First-principles data

With LAK on r²SCAN geometries, we obtain for an O atom (bonded to 3 In; 3.06 Å from the defect) at an O vacancy holding one H (charge -1; as H on metal; the missing O was bonded to 2 In and 1 Ga; nearest metals Ga at 1.6 Å, In at 1.6 Å, In at 2.8 Å, Ga at 3.2 Å and Zn at 3.5 Å) in a-InGaZnO (In:Ga:Zn = 2:1:2) (remark: such values missed their lab check; a learned potential made the glass; it may ionize in a larger cell; metals trap two of the electrons, and in HSE06 such forms are almost never as stable as charge +1) a ¹⁷O quadrupolar coupling constant C_Q of 4.24 MHz.

With r2SCAN meta-GGA, we obtain for a Be substitutional on C (Be_C) in trigonal ditungsten carbide (P-31m, no. 162) (energetically preferred site among the inequivalent ones) (remark: not checked against measurements) a solution energy of Be relative to bulk Be and diamond of 1.61 eV.

Calculations on the precursor complex in the gas-phase ligand metathesis of ReCl5 with Zn(C2H5)2 giving Re(C2H5)Cl4 and Zn(C2H5)Cl (total spin 1) with ωB97X-D3(BJ) yield a Re–Cl distance (bond broken in the reaction) of 2.31 angstrom, a Re-Cl MBO (bond broken on reaction) of 0.96, a Zn–C distance (bond broken in the reaction) of 1.97 angstrom, a Zn-C MBO (bond broken on reaction) of 0.96, a Re–C distance (bond formed in the reaction) of 4.10 angstrom and a rhenium-carbon bond order from Mayer analysis for the bond that the reaction forms of 0.00.

With HSE06 hybrid DFT, we obtain for Ag on Si's site in ZrSiO4 (I41/amd) an emission bandwidth at 300 K for electron capture by a center of charge -1 of 0.67 eV.

Calculations on [Au(NO3)(H2O)3]²⁺ + NO3⁻ = [Au(NO3)2(H2O)2]⁺ + H2O (aqueous) (ligand, in any protonation state: nitrate) with r²SCAN-D4/SMD//B3LYP-D4 with no outer waters (remark: the same calculation in ωB97M-V/SMD missed its lab check; the method's mean absolute error on like measurements is 10.1 log units) yield a log stability constant (log₁₀ K) at 25 °C of 11.8.

With HSE06 hybrid DFT, we obtain for Li on Ga's site next to S on O's site in β-Ga2O3 (C2/m) (in its lowest form at each charge) (remark: not checked against measurements) a change in defect formation energy at -1.5% volumetric strain under hydrostatic deformation, charge state -2, Fermi level at the VBM of 179 meV, a change in defect formation energy at +1.5% volumetric strain under hydrostatic deformation, charge state -2, Fermi level at the VBM of -182 meV, a formation enthalpy change of the defect in charge state -2 with -2% equibiaxial strain in the (001) plane, Fermi energy at the valence-band edge of 201 meV, a formation enthalpy change of the defect in charge state -2 with +2% equibiaxial strain in the (001) plane, Fermi energy at the valence-band edge of -471 meV, a ΔE^f (q = -2, E_F = E_v, σ ∥ [100], ε = -1%) of 1 meV and a ΔE^f (q = -2, E_F = E_v, σ ∥ [100], ε = +1%) of -8 meV.

Calculations on an O atom (bonded to 1 In and 2 Ga; to 2 In and 2 Ga without the defect; 2.70 Å from the defect) at interstitial H (charge -1; as H on metal; nearest metals In at 1.8 Å, In at 2.0 Å, Ga at 2.8 Å, Ga at 2.8 Å and In at 3.2 Å) in amorphous In-Ga-O with In:Ga = 1:5 with r2SCAN meta-GGA (remark: such values missed their lab check; a learned potential made the glass; usually not the lowest form at this charge; includes a lasting rearrangement of the glass) yield a ¹⁷O quadrupolar coupling constant C_Q of 3.55 MHz and an electric-field-gradient (EFG) asymmetry η of 0.89.

With r2SCAN meta-GGA, we obtain for an O atom (bonded to 2 Ga and 2 Zn; to 2 Ga and 1 Zn without the defect; 2.53 Å from the defect) at an O vacancy (charge 0; the missing O was bonded to 2 Ga and 1 Zn; nearest metals Ga at 1.2 Å, Ga at 1.6 Å, Zn at 2.1 Å, Zn at 2.8 Å and Ga at 3.2 Å) in amorphous Ga-Zn oxide (Ga:Zn = 1:1) (remark: such values missed their lab check; a learned potential made the glass) a ¹⁷O quadrupolar coupling constant C_Q of 2.97 MHz and an electric-field-gradient (EFG) asymmetry η of 0.83.

Calculations on an interstitial F atom beneath the Pd(111) surface (most favorable subsurface site in the 2.15–4.3 Å depth range for the most weakly adsorbed atom at a coverage of 5.0 F atoms per nm² (3 per supercell), the rest left on the surface) with RPBE on rescaled rev-vdW-DF2 geometries (remark: the same calculation in rev-vdW-DF2 missed its lab check on pure metals; a host atom moved far off its site) yield a relative energy (on-surface fluorine taken as zero) of 2.39 eV.

Calculations on Si-site Cu at the (101) twin boundary in NiSi (MnP structure type) (Si substitutional site, 2.6 Å off the boundary plane, 1 solute/1.01 nm²) with r2SCAN meta-GGA (remark: not checked against measurements) yield an energy of the segregated solute minus that of the solute on a substitutional site in bulk NiSi of 0.35 eV.

Calculations on the reaction SiH3CH3* → CH3* + SiH3* on Si-terminated Mo3Si(110) precovered with 7.4 Br per nm² (1.35 nm² cell) with rev-vdW-DF2 (remark: this method missed its lab check on clean surfaces' barriers) yield a forward activation barrier from the adsorbed reactant of 1.26 eV and an E_a,app (from the gas-phase reactant) of 1.03 eV.

With rev-vdW-DF2, we obtain for Nb(CH3) adsorbed on Si-terminated NbSi2(10-12) precovered with 9.8 Si per nm² (1.53 nm² cell) (remark: this method missed its lab check on clean surfaces) a formation energy relative to Nb(s), CH4(g) and H2(g) of -0.37 eV and a change in adsorption energy relative to the clean surface (positive = weaker binding) of -0.69 eV.